crystal & symmetry & functional & weighted hole mobility μ(m*$_{DOS}$/m$_{e}$)^(3/2) [cm2/V·s] & basal-plane hole mobility (tetragonal, trigonal or hexagonal crystal) [cm2/V·s] \\
\hline
Ge3Si & P-4m2 & PBEsol, with HSE06's band energies & 360 & 1900 \\